Calculated properties

| Compound | Space group | Case | Theory | Remark | Net spin moment of the cell [μB] | Largest spin moment on one atom [μB] |
|---|---|---|---|---|---|---|
| AlIn6P5Sb2 | R3m | S at the P position (site 2 of 5), x_S = 5% | PBEsol | doubtful | 0.110 | 0.010 |
| Sc2C3N6 | R-3c | Ti at the Sc position, substitution level 1/8 | PBEsol | - | 1 | 0.678 |